Simulation summary

Formula  Space group  Method  Result  observed
cubic CaSiO3 perovskite  Pm-3m  r²SCAN shifted to the HSE06 gap  refractive index at long wavelengths 1.84; electronic permittivity 3.38; refractive index at 589 nm 1.86; Abbe number 72; onset of direct absorption at 1 per μm 6.97 eV; computed onset above band gap 1.12 eV  CaSiO3 (wollastonite, P-1): refractive index 1.61 (at 589 nm, anisotropic crystal)
Rb2LiNp3S8  P1  r²SCAN+rVV10 shifted to the HSE06 gap  refractive index at long wavelengths 2.36; electronic permittivity 5.58; refractive index at 589 nm 2.34; birefringence at long wavelengths 0.451; birefringence at 589 nm 0.785; onset of direct absorption at 1 per μm 1.54 eV  -